{"formula": "bare Cu(111) surface", "case": "N atom (bonded to 2 H, and to 2 Cu of the surface) of intact adsorbed NH2, at a coverage of 1.14/nm²", "xc": "r²SCAN ΔSCF on r²SCAN+rVV10 geometries", "EB(N 1s) (EF = 0, calibrated to one experimental line) [eV]": 397.51}